Computed values

β-Ga₂O₃ [C2/m], Li–F defect pair (Li_Ga–F_O), charge +2, spin 3/2, on the Ga site with 4 O at a mean 1.84 Å and the O site with 4 Ga at a mean 2.01 Å, about Cs symmetry, nucleus: Ga with 4 O at 1.82 to 1.89 Å, 3.55 Å from the atom with the most spin, mean of 2 alike | r2SCAN on HSE06 geometries (remark: the ground state is unsure) | e²qQ/h for ⁶⁹Ga 22.6 MHz | Voronoi spin population of the atom -0.007 electrons
bare Si(111), with adatoms and rest atoms (2×2), O atom (in C5H7O2; bonded to C, and to Si of the surface; one of 2 alike) of reacted acetylacetone (enol) (split into C5H7O2 (on Si) and H (on Si)), coverage 0.65 per nm² | r2SCAN ΔSCF on r2SCAN+rVV10 geometries (remark: not checked against measurements; the real surface's full reconstruction is left out; other products may be lower) | initial-state part of the O 1s shift (relative to O bonded to C in gaseous Hacac) 2.68 eV
the reactant complex of the gas-phase ligand exchange YCl3 + SiH(CH3)3 → YHCl2 + SiCl(CH3)3, singlet | PBE0-D3(BJ)//ωB97X-D3(BJ) (remark: not checked against measurements) | enthalpy at 298 K with respect to the infinitely separated reactants -67.4 kJ mol⁻¹
diamond(100)-(2×1), with one H on each dimer atom, after adsorbing 2.0 O per nm², removal of one surface atom as CH(g), periodic surface cell, 1.01 nm² in area | rev-vdW-DF2//r2SCAN+rVV10 (remark: not checked against measurements; a rebuilt layer, which a real surface needn't reach; an upper bound) | minimum removal energy over the sites sampled, any ligands coming from the surface 8.52 eV
V_O near the a-La₂O₃/a-SiO₂ interface, with the Fermi level at the a-La₂O₃ VBM and O₂ molecules as reference state, 4.4 Å into a-SiO₂ from interface 1, 2 silicon neighbors | hybrid DFT (HSE06) (remark: one site in one model; not checked against measurements) | defect formation energy in charge state 0 5.47 eV
F-terminated α-Al₂O₃(0001) (10.2 F/nm²), ligand transfer F* + AlCl2(CH3) → Cl* + AlFCl(CH3), which hands Cl to a top Al atom (originally bonded to 2 O and 2 F), periodic surface cell, 1.37 nm² in area | HSE06-D3(BJ)//r2SCAN+rVV10 (remark: not checked against measurements; the starting site has a lower form) | energy of the lowest-energy bound state located relative to the separated reactants -1.96 eV | ΔE_reaction, most strongly bound state found to noninteracting products 1.88 eV
Al8SbAs7 [F-43m], W on Al's site, an ordered alloy, on the 16e site with 3 As + 1 Sb neighbours at a mean 2.49 Å | DD-RSH-CAM (remark: spin-orbit coupling matters here, and is left out; less sure for a partly filled d or f shell; a charge may not be stable) | E(0/-1) - E_VBM 1.73 eV | E_CBM - E(0/-1) 0.05 eV
NH-decorated S vacancy near the interface of amorphous Al₂O₃ on a MoS₂ monolayer, z = 1.5 Å into the MoS₂ monolayer, with z = 0 at interface 1 | HISS (remark: one site in one model; the passivant doesn't stay bonded at the defect; not checked against measurements) | dissociation energy into the defect plus a free NH radical (positive if bound), charge +1 conserved 6.39 eV | binding energy (positive if bound) relative to a free NH radical (Fermi level at the VBM of monolayer MoS2) 6.43 eV
a-InZnO (In:Zn = 1:5), O atom (bonded to 2 In and 2 Zn; 3.28 Å from the defect) at an O vacancy (charge 0; the missing O was bonded to 2 In and 2 Zn; nearest metals Zn at 1.7 Å, In at 1.9 Å, In at 2.3 Å, Zn at 2.3 Å and Zn at 2.9 Å) | HSE06 on r2SCAN geometries (remark: such values missed their lab check; a learned potential made the glass; it may ionize in a larger cell) | ¹⁷O C_Q -2.93 MHz
Sr/Ge co-substituted wurtzite AlN with cation-site fractions of 25% Sr and 25% Ge, zero pressure, one Al₂₄Sr₁₂Ge₁₂N₄₈ SQS | DFT (r2SCAN) (remark: not checked against measurements) | cell parameter a 3.349 Å | lattice parameter c 5.268 Å
baddeleyite (ZrO₂), Ta–Mg defect pair (Ta_Zr–Mg_Zr), charge 0, spin 1/2, about C1 symmetry, nucleus: Zr with 7 O at 2.06 to 2.26 Å, 2.26 Å from the atom with the most spin | PBEsol on HSE06 geometries (remark: this charge is never the stable one; the isotropic part lacks core polarization) | Zr-91 spin-dipolar hyperfine constant A_dip (A∥ = A_iso + 2A_dip) 0.21 MHz
thermal ALD of W on W(110) from W(CO)6, then O2, then CH3OH, doses: 10 Pa for 2 s then 100 Pa for 10 s then 100 Pa for 10 s, with 5 s purges | a mean-field microkinetic model on rev-vdW-DF2 (worse than guessing on published processes) (remark: this model missed its lab check; the model has no sink for the precursor's carbon, so any that stays limits growth; saturation is unsure, as dense layers rebuild the surface; no growth of W; that may be false, as this functional puts deposition too far uphill) | net number of W atoms deposited per unit area per cycle at 100 °C 0.074 atoms/nm² | net number of W atoms deposited per unit area per cycle at 200 °C 0.13 atoms/nm²